Compound & Space group & System & Theory & Remark & Surface energy [J/m2] \\
\hline
GaSb (gallium antimonide) & - & (110) surface plane, 13.2 Å film & PW91 & doubtful: it includes the strain energy of another functional's geometry & 0.48 \\
TiNb(100) surface & Cmmm & 6.5 Å film & GGA-PBE & - & 1.97 \\
RuCuAl2 & P4/mmm & (110) surface, 4.3 Å film & MACE-MPA-0 (machine-learned potential) & - & 1.66 \\
ScTlSe2(11-20) surface & R-3m & 3.9 Å film & GGA-PBEsol & - & 0.40 \\
ε-hafnium dihydride(100) surface & - & 6.9 Å film & optB88-vdW & - & 2.11 \\
W2GeSi & P-6m2 & (11-20) surface, 7.8 Å film & GGA-PBE & doubtful: it includes the strain energy of another functional's geometry & 2.31 \\
hexagonal niobium disilicide(0001) surface & - & 4.4 Å film & PET-OMAD-S (machine-learned potential) & doubtful & 2.10 \\
δ-tungsten mononitride(11-20) surface & - & 5.7 Å film & rev-vdW-DF2 & doubtful: it includes the strain energy of another functional's geometry & 2.08 \\